First-principles data

Crystal, Space group, Case, Functional, Remark, Result
β-Si3N4, -, "defect pair of an O-for-N substitution and a N-site vacancy, charge -1, spin 1/2, on the N site with 3 Si at a mean 1.73 Å and the N site with 3 Si at a mean 1.74 Å, about Cs symmetry, nucleus: N with 3 Si at 1.72 to 1.74 Å, 3.77 Å from the atom with the most spin, mean of 2 alike", r2SCAN on HSE06 geometries, -, ¹⁴N NQCC -2.26 MHz; ∫(ρ↑ − ρ↓) dV over the atom's Voronoi cell 0.016 electrons
sinoite (Si2N2O), -, "Fe-for-Si substitution, charge -1, spin 5/2, about C1 symmetry, nucleus: N with 2 Si at 1.67 to 1.68 Å and 1 Fe at 1.89 Å, 1.89 Å from the atom with the most spin", HSE06 hybrid DFT, "the sign means little, as η is near 1", ¹⁴N NQCC -1.15 MHz; EFG asymmetry (V_xx − V_yy)/V_zz 0.91
wurtzite GaN, "P6_3mc, No. 186", "Co-for-Ga substitution, charge -1, spin 3/2, about C3v symmetry, nucleus: N with 3 Ga at 1.91 Å and 1 Co at 2.03 Å, 2.03 Å from the atom with the most spin, mean of 4 alike", r2SCAN on HSE06 geometries, -, ¹⁴N NQCC -1.03 MHz; ∫(ρ↑ − ρ↓) dV over the atom's Voronoi cell 0.080 electrons
wurtzite AlN, -, "N-site vacancy, charge -2, spin 1/2, about Cs symmetry, nucleus: N with 4 Al at 1.85 to 2.04 Å, 2.04 Å from the atom with the most spin", r2SCAN on HSE06 geometries, -, ¹⁴N NQCC 0.34 MHz; ∫(ρ↑ − ρ↓) dV over the atom's Voronoi cell 0.059 electrons